Crystal	Case	Functional	Remark	Barrier height ΔE‡ above the adsorbed pre-reaction complex [eV]	Transition-state energy minus the sum of the isolated reactant energies [eV]	Back-reaction barrier [eV]
hydroxylated (101) face of α-cristobalite (SiO2) bearing 4.9 Q³ silanols per nm²	etch step (*O)2(*S)SiF + H2O(g) → (*O)2SiF(OH) + *SH (H2O breaking the Si-S back bond; S in place of one of the site's O neighbours), lateral cell size: 1.63 nm²	HSE06-D3(BJ)//r²SCAN+rVV10 with a ωB97M-V cluster correction	r2SCAN+rVV10 missed its lab check on barriers	1.83	1.23	0.93